Simulation summary

According to DFT (r2SCAN), Ag on Ru's site at the coherent twin boundary on (10-12) in Ru (space group P63/mmc) has a Bader charge of Ag at the tighter fault-plane site of -0.16 e, a shortest Ag–neighbor bond length on the tighter site in the fault plane of 2.588 angstrom, a silver Bader net charge away from the fault (bulk-like site) of -0.12 e, a shortest bond length of Ag in the bulk-like region away from the fault of 2.697 angstrom and a defect relaxation volume away from the fault, in the bulk-like region of 3.0 Å^3.
At the r²SCAN+rVV10 level, one silver atom on free-standing monolayer 1H-MoS2 with oxygen in place of one sulfur of the upper face (where it lands from below) shows a net Bader charge of Ag of 0.29 e, a Hirshfeld spin population of Ag, N↑ − N↓ of 0.42 μ_B, a total magnetic moment of 1 μ_B and a minimum Ag–S distance of 2.69 angstrom.
According to DFT (r2SCAN), an extra Ag atom in amorphous Ru80P20 (relaxed from the largest voids, mean over sites) (remark: a learned potential made the glass) has a Bader charge of Ag at the saddle point of the lowest-barrier hop of 0.00 e, a Bader volume of Ag at the saddle point of the lowest-barrier hop of 15.0 Å^3, a local magnetic moment of Ag at the transition state of the lowest-barrier jump of 0.0 μ_B and a first-neighbor distance of Ag at the saddle of the hop with the lowest activation energy of 2.46 angstrom.
At the DFT (r2SCAN) level, an excess Ag atom in non-crystalline W36Si14N50 (relaxed from the largest voids, mean over sites) (remark: a learned potential made the glass) shows a Bader effective charge of Ag at its stable site, positive for electron loss of 0.42 e, an atoms-in-molecules (AIM) volume of Ag at its stable site of 17.8 Å^3, an atomic magnetic moment of Ag at a local energy minimum of 0.0 μ_B and a d_min(Ag–X) at rest, X = any neighbouring atom of 2.23 angstrom.
According to r²SCAN+rVV10, one silver atom on free-standing monolayer 1H-MoSe2 with oxygen in place of one selenium of the upper face (where it lands from above) has a net Bader charge of Ag of 0.29 e, a Hirshfeld spin population of Ag, N↑ − N↓ of 0.44 μ_B, a total magnetic moment of 1 μ_B, a minimum Ag–O distance of 2.42 angstrom and a minimum Ag–Se distance of 2.89 angstrom.
According to DFT (r2SCAN), Ag_i in tetragonal AlTiN2 (space group I41/amd, no. 141) (an ordered alloy) has an Ag Bader charge of -0.13 e, a magnetic moment on the Ag atom of 0.0 μ_B, an Ω_rel of 28.0 Å^3, a minimum Ag-N distance of 1.96 angstrom, a minimum Ag-Al distance of 2.20 angstrom and a minimum Ag-Ti distance of 2.40 angstrom.
At the DFT (r2SCAN) level, silver diffusing by the vacancy mechanism in cubic Cu (copper) (space group Fm-3m, no. 225) (on Cu's site, paired with a vacancy of Cu) shows a Bader atomic charge of silver in the transition-state configuration of -0.14 e, a magnetic moment of Ag at the transition state of 0.0 μ_B, a transition-state relaxation volume of 3.9 Å^3 and a shortest Ag–Cu separation in the transition-state geometry of 2.54 angstrom.
At the DFT (r2SCAN) level, Ag migration by the vacancy mechanism in Ta2N (space group P-31m) (on Ta's site, paired with a vacancy of Ta) shows a Bader atomic charge of silver in the transition-state configuration of -0.20 e, a magnetic moment of Ag at the transition state of 0.0 μ_B, a transition-state relaxation volume of 1.3 Å^3, a shortest Ag–N separation in the transition-state geometry of 2.35 angstrom and a shortest Ag–Ta separation in the transition-state geometry of 2.85 angstrom.
According to r²SCAN+rVV10, one Ag atom on a free-standing h-BN monolayer with a four-atom vacancy (one N atom plus its three nearest neighbors removed) (where it lands) has a net Bader charge of Ag of 0.94 e, a Hirshfeld spin population of Ag, N↑ − N↓ of 0.00 μ_B, a total magnetic moment of 1 μ_B, a minimum Ag–N distance of 1.97 angstrom and a minimum Ag–B distance of 2.47 angstrom.
At the DFT (r2SCAN) level, silver diffusing by the vacancy mechanism in tetragonal CuAl2 (copper dialuminide) (space group I4/mcm, no. 140) (on Al's site, paired with a vacancy of Al) shows a Bader charge of Ag in the lowest-energy configuration of -0.27 e, a magnetic moment of the silver atom in the minimum-energy configuration of 0.0 μ_B, a defect relaxation volume in the ground state of -3.5 Å^3, a d_min(Ag-Cu) in the lowest-energy configuration of 2.76 angstrom and a d_min(Ag-Al) in the lowest-energy configuration of 2.90 angstrom.
According to DFT (r2SCAN), silver diffusing by the vacancy mechanism in cubic HfN (hafnium mononitride) (space group Fm-3m, no. 225) (on Hf's site, paired with a vacancy of Hf) has a Bader charge of Ag in the lowest-energy configuration of 0.46 e, a magnetic moment of the silver atom in the minimum-energy configuration of 0.0 μ_B, a defect relaxation volume in the ground state of 0.6 Å^3 and a d_min(Ag-N) in the lowest-energy configuration of 2.38 angstrom.